LDA+SOC run on titanium tin sulfide (TiSn2S6) (P-31m, trigonal) (remark: doubtful: the average over energy may be far from the value at the Fermi level itself, and can even change the other way) finished: density of states within about 0.4 eV of the Fermi energy = 0.280 states/eV per atom
GGA-PBEsol run on intermetallic YScSn (P4/nmm, tetragonal) finished: density of states within about 0.2 eV of the Fermi energy = 1.038 states/eV per atom, shear modulus (VRH average) = 39.52 GPa, Hill Young's modulus E_H = 99.72 GPa, C11 = 98.91 GPa, C12 = 63.59 GPa, C13 = 36.41 GPa
r²SCAN+SOC run on TiTa2Mo6 (P-31m) finished: density of states within about 0.2 eV of the Fermi energy = 0.661 states/eV per atom
GGA-PBEsol run on KTlInF7 (Amm2) finished: E_form = -2.31 eV/atom
r²SCAN+SOC run on intermetallic Au3Ag (Cmmm, orthorhombic), neutral silver self-interstitial, gold-rich, 32 atoms/cell (remark: doubtful: it includes the strain energy of another functional's geometry) finished: defect formation energy = 3.48 eV
r²SCAN+D3(BJ) run on NiAs-type titanium monoselenide, antimony atom occupying a titanium lattice site, site fraction 1/18 finished: density of states within about 0.4 eV of the Fermi energy = 0.749 states/eV per atom
SCAN+rVV10 run on gold cobalt sulfide (AuCoS2) (P2/c, monoclinic), lead atom occupying a gold lattice site, site fraction 1/8 (remark: doubtful: it includes the strain energy of another functional's geometry) finished: substitution energy E_sub = 0.35 eV
r²SCAN run on intermetallic Ag8Cu (C2/m, monoclinic) finished: lattice parameter a = 9.553 Å, unit-cell edge length b = 2.905 Å, cell parameter along the c axis = 11.79 Å, mass density = 10.24 g cm⁻³, mean nearest-neighbour distance = 2.784 Å, angle β between the conventional lattice vectors a and c = 113.3 deg
PET-OMat-S (machine-learned potential) run on (110)-oriented GaGe2Sb surface (I-42d, tetragonal), t_film = 6.3 Å finished: surface energy γ = 0.55 J/m²
optB86b-vdW run on MgPb3Sn2Te6 (P-1), Bi substituting for Te (next to 3 Pb and 3 Sn), 1 in 18 (remark: doubtful: it includes the strain energy of another functional's geometry) finished: substitution energy E_sub = 1.23 eV
HSE06 run on intermetallic MnFePtNi3 (P4mm, tetragonal) finished: calculated electronic band gap = 0.00 eV
r²SCAN run on InBPAs (Pmm2), neutral B vacancy, 32-atom cell finished: density of states within about 0.4 eV of the Fermi energy = 0.243 states/eV per atom